Computed values

CdHg3Se4 [I-42m] by Stillinger-Weber (force field) -> bulk modulus B_0 52 GPa
ordered Mg0.375Cd0.25Zn0.375O [Cm], N replacing O (site 4 of 8), substitution level 1/16 by M05-2X (remark: doubtful: the step to a band edge, which was taken from another method's bands, may not hold here) -> computed maximum gap around the Fermi energy 5.205 eV, computed E_LUMO − E_HOMO 5.205 eV
BaNiO2, (100) film, about 14 Å thick by r²SCAN -> ionization potential (IP) 3.1 eV
ZrCuGa [P-6m2], (11-20) surface, 6.2 Å film by HSE06 -> WF 4.2 eV
Mn3Au4 [I4/mmm] by PBEsol (remark: not the ground state) -> cell parameter a 3.303 Å, lattice parameter c 20.10 Å
CaLaZn [I4mm], (110) slab, 10.2 Å thick film by PBEsol -> WF 3.0 eV
antifluorite dimagnesium carbide, Pd replacing Mg, substitution level 1/32 by PBEsol (remark: doubtful) -> ΔE_sub 1.6 eV
HfTa2N [P4/nmm] by r²SCAN -> D(E) averaged from about 0.2 eV below to about 0.2 eV above E_F 0.613 states/eV per atom